Calculated properties

dissociation of adsorbed CHOH into adsorbed COH and H on Mo/Si-terminated tetragonal MoSi2(110)
functional: harmonic transition-state theory on optB88-vdW//rev-vdW-DF2
remark: the same calculation in rev-vdW-DF2 missed its lab check on barriers
log10(k_1/s⁻¹), forward step, T = 200 °C: 10.9
log10(k_1/s⁻¹), forward step, T = 300 °C: 11.4
log10(k_1/s⁻¹), forward step, T = 400 °C: 11.7
log10 k_b (s⁻¹ per site, unit coverages) at 300 °C: 5.9

O vacancy near the interface of monoclinic-phase ZrO2(001) on an amorphous SiO2 layer, z = 3.5 Å into a-SiO2 (z = 0 at interface 2), bonding neighbors: 2 Si
functional: r²SCAN
remark: one site in one model; shallow levels aren't counted; a nearby site is lower; a lower state of another sort isn't counted; includes a wider rearrangement of the stack
preferred charge state with E_F at the top of the valence band of monoclinic ZrO2: 2 e
stable charge with the Fermi level at the CBM of monoclinic ZrO2: 0.00 e

silanol-bearing α-cristobalite SiO2(101) (4.9 single SiOH/nm²), one impact of a neutral 25 eV Ar atom, incident along the normal, aimed at a point 0.1 Å from the highest Si atom, on a line that passes 0.87 Å from O at the top and 1.68 Å from H 0.1 Å above the top, slab at 0 K
functional: r²SCAN molecular dynamics
remark: not checked against measurements; the total energy wasn't well conserved; one trajectory, not a mean
reflected Ar kinetic energy: 2.25 eV
E_f/E_i of the scattered Ar: 9.0 %

wurtzite AlN in P63mc, Hf on Al's site next to Ti on Al's site, charge 0, spin 1, about C1 symmetry, nucleus: Al with 4 N at 1.86 to 1.91 Å, 3.2 Å from the atom with the most spin
functional: HSE06
remark: the isotropic part lacks core polarization
isotropic component of the aluminum-27 hyperfine interaction: 10.5 MHz
²⁷Al dipolar hyperfine coupling b (A_∥ = a_iso + 2b): 0.83 MHz

rutile GeO2 in P42/mnm, substitutional Rh impurity at the Ge site, energetically preferred configuration in each charge state
functional: HSE06
remark: not checked against measurements
lowest principal value of the defect elastic dipole, q = -1, Fermi energy at the valence-band maximum (expansion positive): 4.8 eV
second-largest principal value of the elastic dipole tensor P_ij at q = -1 with the Fermi level at the valence band edge (positive sign for expansion): 9.2 eV
P_max(q = -1, E_F = E_VBM), largest eigenvalue of the elastic dipole tensor (positive = expansion): 12.7 eV

slab model of the tetragonal Hf0.5Zr0.5O2 (101) surface (P42/nmc, free-standing, 6 cation layers), indexed on a 3.6 × 3.6 × 5.2 Å cell, Hf and Zr in alternate planes, with 2 H2O taken up on each face, doped with 2 N for O and 1 O vacancy per 45 Å² cell, dopants in the outermost cation layer at the face with the higher vacuum level before doping
functional: r²SCAN+rVV10
remark: not checked against measurements
average bond vector change in regions remote from the dopants: 0.01 Å

HfO2 in Pca21, substitutional Ti impurity at the Hf site paired with the O self-interstitial, charge -1, spin 1/2, about C1 symmetry, nucleus: O with 1 Ti at 1.92 Å, 1 O at 2.02 Å and 2 Hf at 2.08 to 2.39 Å, part of the defect, 2.02 Å from the atom with the most spin
functional: HSE06
remark: this charge is never the stable one; the electron may be partly the host's own
¹⁷O isotropic hyperfine coupling constant: -81.3 MHz
anisotropic ¹⁷O hyperfine coupling constant b (A∥ = a + 2b): -62.4 MHz
¹⁷O quadrupole coupling constant: -5.56 MHz
asymmetry parameter η: 0.81
net unpaired spin inside the atomic Voronoi polyhedron: 0.380 electrons
s contribution to the site's PAW-sphere spin magnetisation: 0.012 electrons

hexagonal La2O3 in P-3m1, substitutional Si impurity at the La site paired with a La vacancy, charge -1, spin 1/2, about C1 symmetry, nucleus: La with 7 O at 2.35 to 2.99 Å, 4.15 Å from the atom with the most spin
functional: HSE06
remark: this charge is never the stable one; the isotropic part lacks core polarization
lanthanum-139 principal hyperfine constant closest to zero: -0.94 MHz
intermediate-magnitude principal value of the ¹³⁹La hyperfine tensor: -1.30 MHz
largest-magnitude principal value of the HFC tensor A(¹³⁹La): 6.88 MHz

Mo in Im-3m, pair of carbon and hydrogen interstitials, 108-site cell, d(C–H) = 3.06 Å, 1 host neighbor in common, CN(C–Mo) = 6, CN(H–Mo) = 4
functional: PBEsol on rescaled r²SCAN geometries
remark: not checked against measurements; the interaction reaches far, so further shells and periodic images may matter
binding energy (positive for attraction): -0.060 eV

gas-phase dissociative ionization e⁻ + NbF4(OtBu) → NbF3(OtBu) + F⁺ + 2 e⁻
functional: ωB97M-V//ωB97X-D3(BJ)
remark: not checked against measurements
0 K thermochemical limit for the reaction: 22.80 eV

V in Im-3m, under [111] uniaxial tensile stress
functional: r²SCAN
remark: past the first instability in r2SCAN
strain perpendicular to both the pulling direction and [1-10] at 42.5% axial extension: -10.5 %

Hf0.75Zr0.25O2:Mg (Pca2₁, 6.25% cation-site substitution, 3.12% of O sites vacant for charge balance), zero stress, single Hf23Zr7Mg2O62 SQS, homogeneous polarization switching via Pbcm, O ions crossing the cation planes
functional: LDA
remark: the same calculation in r2SCAN+rVV10 missed its lab check; real films switch at far lower fields
theoretical intrinsic coercivity from the steepest slope of the polarization-reversal path, forward: 23.0 MV/cm
intrinsic coercive field from the maximum slope of the switching path, backward: 16.7 MV/cm

alpha-Al2O3 in R-3c, substitutional Ca impurity at the Al site paired with a substitutional Hf impurity at the Al site, charge +1, spin 1/2, about C1 symmetry, nucleus: Hf with 6 O at 2.00 to 2.07 Å, part of the defect, 5.35 Å from the atom with the most spin
functional: r²SCAN on HSE06 geometries
remark: the isotropic part lacks core polarization
Hf-177 isotropic HFCC: -0.34 MHz
axial part (A∥ − A_iso)/2 of the ¹⁷⁷Hf hyperfine tensor: 0.03 MHz

4H-SiC, substitutional Al impurity at the Si site paired with C on the Si site, 4H polytype, charge 0, spin 1/2, on the quasi-cubic site of Si and the quasi-cubic site of Si, about C1 symmetry, nucleus: Al with 4 C at 1.95 to 2.16 Å, part of the defect, 2.16 Å from the atom with the most spin
functional: DD-PBE0 on HSE06 geometries
e²qQ/h of ²⁷Al: 13.4 MHz
net unpaired spin inside the atomic Voronoi polyhedron: 0.043 electrons

bare (100)-oriented copper surface, S atom (bonded to 2 H, and to Cu of the surface) of intact adsorbed H2S, adsorbate coverage of 0.99 per nm²
functional: r²SCAN ΔSCF on r²SCAN+rVV10 geometries
S 2p3/2 core-level binding energy relative to E_F (calibrated against one experimental peak): 164.16 eV

amorphous mixed oxide of indium, gallium and zinc in the atomic proportions 4:2:3, Ga atom (bonded to 4 O; 2.50 Å from the defect) at an O vacancy with one H 2.7 Å away (charge -1; as H on metal; the missing O was bonded to 1 In, 1 Ga and 1 Zn; the metals nearest to the vacant site are Zn at 1.8 Å, In at 1.8 Å, In at 2.8 Å, In at 2.9 Å and Ga at 3.1 Å)
functional: LAK on r²SCAN geometries
remark: such values missed their lab check; a learned potential made the glass; metals trap two of the electrons, and in HSE06 such forms are almost never as stable as charge +1; the sign means little, as η is near 1
⁷¹Ga quadrupole coupling constant (C_Q): 14.7 MHz

amorphous Si3N4 surface carrying 4.3 × 10¹⁴ NH2/cm² and 4.3 × 10¹⁴ NH/cm², band of the bend of NH bonded to Hf and two Si (the higher in wavenumber of 2 such; one mode per cell) at the reacting site after the step N-H* + Hf(NMe2)4 → N-Hf(NMe2)3* + HNMe2, A_cell = 1.2 nm²
functional: rev-vdW-DF2
remark: not checked against measurements; one small patch, and a learned potential made the glass; the product may have lower forms
I_IR per cell (E ⊥ surface): 0.0 km/mol

InAl7N8 in Cm, substitutional Li impurity at the In site, atomically ordered alloy
functional: r²SCAN with HSE06 band edges + a polaron self-interaction correction
remark: an unsure finite-size correction; such peaks were too low in GaN
peak emission energy E_em for electron capture at charge -1 (if radiative): 1.67 eV

a-InGaO (In:Ga = 1:5), O atom (neighbours Ga at 1.85 Å (which has 4 O), Ga at 1.87 Å (5 O), Ga at 1.93 Å (5 O)), defect-free, melt-quenched sample 3, broadened by 1 eV, energy scale aligned to the experimental peak of ZnO
functional: r²SCAN with a full core hole
remark: such values missed their lab check; a learned potential made the glass
O K-edge absorption onset at a cross section of 0.25 Mb: 533.06 eV
O K-edge absorption centroid position in the 528–548 eV window: 538.87 eV
O K-edge XANES peak energy (peak 1 of 2): 534.4 eV
energy position of oxygen K-edge XANES peak 2 of 2: 537.6 eV

gas-phase ligand exchange AlH(CH3CH(CH3)O)(CH3) + BH3 → AlH2(CH3CH(CH3)O) + BH2CH3
functional: collision-limit rate theory on PBE0-D3(BJ)//ωB97X-D3(BJ)
remark: not checked against measurements; no saddle was found, and the real rate may be far lower; the pair may be trapped as a complex
log10 of an upper bound on the high-pressure-limit rate coefficient in cm³ molecule⁻¹ s⁻¹ at 100 °C: -9.2
log10 of an upper bound on the high-pressure-limit rate coefficient in cm³ molecule⁻¹ s⁻¹ at 200 °C: -9.1
log10 of an upper bound on the high-pressure-limit rate coefficient in cm³ molecule⁻¹ s⁻¹ at 300 °C: -9.1
log10 of an upper bound on the high-pressure-limit rate coefficient in cm³ molecule⁻¹ s⁻¹ at 400 °C: -9.1

GaN(0001), with three F for every four top Ga atoms, ligand transfer F* + Hacac → acac* + HF, which hands acac to a top Ga atom (originally bonded to 3 N and 3 F), 1.40 nm² cell
functional: ωB97M-V//r²SCAN+rVV10
remark: not checked against measurements; the polar slab has an unscreened field
adsorption energy before reaction (negative if bound): -3.01 eV

bare tetragonal SrTiO3(001), SrO-ended, ordered monolayer of the carboxylic acid C5H10O2 (R-COOH → RCOO* + H*, R = butyl, H* on a surface anion), 3.3 × 10¹⁴ molecules/cm², 1 per cell
functional: r²SCAN+rVV10 on rev-vdW-DF2 geometries
remark: this kind of calculation missed its lab check; such changes were mostly too negative
coating-induced work function change Δφ from the vacuum level shift under flat-band conditions: 1.66 eV

amorphous mixed oxide of indium, gallium and zinc in the atomic proportions 1:1:4, In atom (bonded to 5 O at 2.08 to 2.28 Å), undefected host, quenched structure no. 6
functional: r²SCAN
remark: such values missed their lab check, which had only other elements; a learned potential made the glass
¹¹⁵In quadrupole coupling C_Q (eQV_zz/h): 179 MHz
electric field gradient asymmetry parameter: 0.81

Pt_6 on NH-terminated TiN(111), NH filling every site of the next N layer
functional: r²SCAN+rVV10
remark: an idealized termination; this method missed its lab check; reactions weren't searched for, so a lower one may exist
energy difference E(surface bonds broken) − E(lowest intact form): -0.80 eV